Simulation summary

Compound, Symmetry, Theory, Elastic constant (C44) [GPa], Elastic constant (C55) [GPa], Elastic constant (C66) [GPa], Elastic constant (C15) [GPa], Elastic constant (C25) [GPa], Elastic constant (C35) [GPa]
Sr2AlSiP, "P21/m, No. 11", r2SCAN+rVV10, 24.6, 18.0, 25.1, 4.5, -1.1, 6.6